Calculated properties

crystal, symmetry, theory, band gap by r2SCANh [eV]
Y₁₆Mo₁₅O₄₈Se, P1̄, r2SCANh, 0.88